We ran transition-state theory on HSE06-D3(BJ)//r2SCAN+rVV10 on the ligand transfer O* + NbF5 → O-NbF4* + F*, which hands F to a top Cu atom (originally bonded to 3 O) on bare CuO(111) (1.39 nm² cell) (remark: not checked against measurements; a higher saddle may lie on the way; r2SCAN+rVV10 distorts this crystal's cell) and found that its log10 of the rate constant (s⁻¹) from the adsorbed state at 150 °C is 7.5, its log10 of the rate constant (s⁻¹) from the adsorbed state at 250 °C is 8.4 and its log10 of the rate constant (s⁻¹) from the adsorbed state at 350 °C is 9.0. When the (321) TB in C11b MoSi₂ is calculated with PBEsol (remark: not checked against measurements), the σGB (grain boundary energy) is 1.575 J/m². We ran LAK on r2SCAN geometries on an In atom (bonded to 5 O; 3.98 Å from the defect) at an O vacancy (charge 0; the missing O was bonded to 1 In, 1 Ga and 2 Zn; nearest metals In at 1.6 Å, Zn at 1.8 Å, Ga at 2.3 Å, Zn at 2.8 Å and Ga at 3.4 Å) in amorphous InGaZnO4 (cooled at 270 K/ps) (remark: such values missed their lab check, which had only other elements; a learned potential made the glass) and found that its ¹¹⁵In NMR quadrupolar coupling parameter C_Q is 229 MHz. We ran r2SCAN on an In atom (bonded to 6 O at 2.06 to 2.60 Å) in a-In–Ga–Zn–O with cation ratio In:Ga:Zn = 2:2:1 (defect-free, quenched sample 7) (remark: such values missed their lab check, which had only other elements; a learned potential made the glass) and found that its ¹¹⁵In NMR quadrupolar coupling parameter C_Q is 236 MHz and its quadrupolar asymmetry is 0.55. We ran r2SCAN+rVV10 on monoclinic (P21/c) ZrO₂ with Gd on 6.25% and Ga on 6.25% of cation sites and compensating vacancies on 3.12% of O sites (stress-free, one quasi-random Zr28Gd2Ga2O62 cell) (remark: not checked against measurements) and found that its ε∞ (mean) is 4.74. When an O atom (bonded to 2 In and 2 Zn; to 3 In and 2 Zn without the defect; 2.79 Å from the defect) at an O vacancy holding one H (charge -1; as H on metal; the missing O was bonded to 3 In and 1 Zn; nearest metals In at 1.7 Å, Zn at 2.0 Å, Zn at 2.2 Å, Zn at 2.7 Å and Zn at 3.0 Å) in amorphous indium-zinc oxide (1:3 In:Zn) is calculated with r2SCAN (remark: such values missed their lab check; a learned potential made the glass; it may ionize in a larger cell; metals trap two of the electrons, and in HSE06 such forms are almost never as stable as charge +1), the ¹⁷O NMR quadrupolar coupling parameter C_Q is 2.88 MHz and the quadrupolar asymmetry is 0.64. When the reaction SiClI* → SiI* + Cl* on Si-terminated NiSi2(111) is calculated with rev-vdW-DF2 (remark: not checked against measurements), the reaction energy relative to isolated adsorbed species, without coadsorbate interactions is -0.36 eV. When copper interstitial in amorphous Ru₈₀P₂₀ (relaxed from the largest voids, mean over sites) is calculated with r2SCAN (remark: a learned potential made the glass), the Bader charge of Cu at rest is 0.11 e, the Bader atomic volume of Cu in the relaxed resting position is 9.9 Å3, the on-site magnetic moment of copper in its relaxed configuration is 0.0 μB and the relaxed NN distance around Cu is 2.26 angstrom. We ran transition-state theory on optB88-vdW//r2SCAN+rVV10 on the reaction OH* + Hthd → thd* + H2O (Hthd = 2,2,6,6-tetramethyl-3,5-heptanedione (enol)) on amorphous Al2O3 with 7.2 OH per nm² (2.22 nm² cell, gas at 10 Pa) (remark: r2SCAN+rVV10 missed its lab check on sticking probabilities; one patch of a glass that a learned potential made; the slab has a lower form) and found that its kB T² d ln k/dT for the reaction from the adsorbed state at 250 °C is 0.58 eV, its log10 of the forward rate constant from the adsorbed state (s⁻¹) at 250 °C is 6.5, its log10(k_−1/s⁻¹) for the reverse step at 250 °C is 9.5 and its log10 γ (γ = reaction probability per collision) at 250 °C is 0.0. We ran PBE0-D3(BJ)//ωB97X-D3(BJ) on gaseous Ir(CO)2⁺ (singlet, cation of: dicarbonyliridium) (remark: a ground state's spin is unsure; the ion may have a lower form) and found that its ΔE_elec(triplet − singlet) is 0.29 eV. When the reaction HF(g) → HF(surface, split or whole) on NH₂/NH-terminated a-Si₃N₄ with 5.2 HF/nm² adsorbed (rearranged structure) (1.16 nm² cell) is calculated with r2SCAN+rVV10 (remark: not checked against measurements; a rebuilt layer, which a real surface needn't reach; its edge-sharing tetrahedra may be unusually reactive; one patch of a glass that a learned potential made), the mean reaction energy between zero coverage and this coverage is -2.01 eV and the mean differential reaction energy over the coverage step from 3.4 per nm² to this coverage is -1.69 eV. When the third transition state in the aqueous cleavage of the Si-N bond of Si(NHSiH3)2F-NHSiH3 (a cluster model of silicon nitride) by water (3 further explicit waters, in pure water, associative path; at this point: Si-N breaks) is calculated with B3LYP-D4/C-PCM, the silicon–nitrogen separation along the bond to the leaving group is 2.488 angstrom and the unsigned wavenumber of the imaginary mode is 110 cm⁻¹. When the reaction O-H* + HfCp(NMe2)3 → O-Hf(NMe2)3* + CpH (HfCp(NMe2)3 = (cyclopentadienyl)tris(dimethylamido)hafnium) on amorphous Si₂N₂O functionalized with NH₂ at 1.7/nm², OH at 3.4/nm² and NH at 3.4/nm² (1.18 nm² cell) is calculated with rev-vdW-DF2//r2SCAN+rVV10 (remark: r2SCAN+rVV10 missed its lab check on barriers; its edge-sharing tetrahedra may be unusually reactive; one patch of a glass that a learned potential made; the slab has a lower form), the activation barrier from the adsorbed state is 0.96 eV and the ETS − E(separated reactants) is 0.09 eV. When a 2-atom Bi cluster on Co(0001) (lowest form found, unreacted with the surface) is calculated with r2SCAN+rVV10 (remark: this method missed its lab check), the Eb = [n E_adatom/slab − E_cluster/slab − (n − 1) E_slab]/n is 0.09 eV, the detachment energy of one atom to an isolated adatom is 0.18 eV and the binding energy per atom relative to free atoms (positive = bound) is 3.66 eV. When the reaction O-H* + Ru(C6H6)(chd) → O-Ru(C6H6)(chd·H)* (Ru(C6H6)(chd) = (benzene)(1,3-cyclohexadiene)ruthenium) at a full inhibitor layer of (dimethylamino)trimethylsilane (bound by SiMe3(NMe2) + H* → SiC3H9* + C2H7N; 2.8 per nm²), less one molecule per cell, on a-SiO₂ with a surface OH coverage of 4.1 per nm² (1.45 nm² cell, gas at 10 Pa) is calculated with transition-state theory on r2SCAN+rVV10 (remark: not checked against measurements; an unconfirmed saddle; one patch of a glass that a learned potential made; the slab has a lower form; with estimated vibrations), the kB T² d ln k/dT for the reaction from the adsorbed state at 250 °C is 1.33 eV, the log10 of the pre-exponential factor for the reaction from the adsorbed state in s⁻¹ at 250 °C is 12.5, the log10 of the forward rate constant from the adsorbed state (s⁻¹) at 250 °C is -0.3, the log10(k_−1/s⁻¹) for the reverse step at 250 °C is 7.2 and the log10 of the forward rate per site in s⁻¹ at 250 °C, ignoring the reverse reaction is -8.3. We ran r2SCAN on a Zn atom (bonded to 5 O; to 4 O without the defect; 1.92 Å from the defect) at an O vacancy (charge +2; the missing O was bonded to 2 In, 1 Ga and 1 Zn; nearest metals Zn at 1.9 Å, Ga at 2.0 Å, In at 2.4 Å, In at 2.6 Å and Ga at 3.3 Å) in amorphous In-Ga-Zn oxide (In:Ga:Zn = 2:1:2) (remark: such values missed their lab check; a learned potential made the glass) and found that its electric quadrupole interaction constant C_Q(⁶⁷Zn) is -4.0 MHz and its quadrupolar asymmetry is 0.69. We ran ωB97X-D3(BJ) on gaseous SnF4(NMe3)⁻ (doublet, anion of: tetrafluoro(trimethylamine)tin) and found that its largest F–Sn–N bond angle is 172 °. When a single Zn-for-Al substitution 2.1 Å under the mixed Al–Co termination of CoAl(110) is calculated with rev-vdW-DF2 (remark: run without spin, though it may be magnetic), the height of the zinc atom over the uppermost atoms of the pristine surface is -2.14 angstrom, the Zn displacement from the ideal lattice site is 0.02 angstrom, the r(Zn–nearest Co) is 2.41 angstrom, the r(Zn–nearest Al) is 2.81 angstrom, the partial charge on Zn from Bader analysis is 0.09 e and the Δr_max (host atoms) is 0.02 angstrom. We ran r2SCAN-D4//ωB97X-D3(BJ) on the reaction WF₅(g) + e⁻ → WF₄⁻(g) + F(g) (remark: not checked against measurements) and found that its Eth (thermochemical, 0 K) is 2.96 eV. When H₃PO₄-induced Si–O bond scission in Si(CH₃)₂F–OSiH₃ (low-k OSG cluster model) in water (3 further explicit waters, etchant at 1 mol/L, associative path) is calculated with ωB97M-V/C-PCM//B3LYP-D4 (remark: this method missed its lab check), the free energy of activation ΔG_act (25 °C, max. rise from reactants or any prior minimum) is 96.0 kJ/mol and the base-10 logarithm of the per-bond Eyring rate in s⁻¹ at 25 °C and an etchant concentration of 1 mol L⁻¹ is -4.0. We ran scalar-relativistic r2SCAN on the isolated neutral He–Na diatomic system (lowest electronic state found) and found that its HOMO level at 1.2 Å separation is -2.69 eV, its HOMO level at 1.3 Å separation is -2.68 eV, its HOMO level at 1.4 Å separation is -2.68 eV, its HOMO level at 1.5 Å separation is -2.69 eV, its HOMO level at 1.6 Å separation is -2.70 eV and its HOMO level at 1.8 Å separation is -2.74 eV. When MoCl₅(a) → MoCl₄(a) + Cl(a) on the Mo(110) surface with a preadsorbed chlorine density of 5.3 atoms/nm² (1.12 nm² cell) is calculated with harmonic transition-state theory on optB88-vdW//rev-vdW-DF2 (remark: the same calculation in rev-vdW-DF2 missed its lab check on clean surfaces' barriers; the layer rearranges into a higher form than its reference, and a lower one may exist; the barrier may be too low, as DFT didn't follow the whole path), the log10(reaction probability per collision from the gas) at 300 °C, site blocking by the layer ignored is 0.0. When the reaction AlH3(N(CH3)3)* → AlH3* + N(CH3)3* on Al-terminated θ-CuAl2(001) precovered with 8.2 Cl per nm² (1.46 nm² cell) is calculated with harmonic transition-state theory on RPBE//rev-vdW-DF2 (remark: the surface itself rearranges; any barrier to entering the layer is left out; no saddle, and the path may rise further; may be too fast, as any rise to the separated fragments isn't counted), the log10(reaction probability per collision from the gas) at 300 °C, site blocking by the layer ignored is -6.4. We ran HSE06-D3(BJ)//r2SCAN+rVV10 on the reaction O-H* + Hf(NMe2)4 → O-Hf(NMe2)3* + HNMe2 (Hf(NMe2)4 = tetrakis(dimethylamido)hafnium) at a full inhibitor layer of (diethylamino)trimethylsilane (bound by SiMe3(NEt2) + H* → SiC3H9* + C4H11N; 2.5 per nm²) on a-HfO₂ with a surface OH coverage of 6.7 per nm² (1.19 nm² cell) (remark: not checked against measurements; one patch of a glass that a learned potential made; the top may be a constrained point on the way into the layer) and found that its ETS − E(separated reactants) is 0.68 eV, its activation barrier from the adsorbed state is 1.68 eV and its TS energy on the inhibited surface relative to that on the uninhibited surface, each at its best site is 2.73 eV.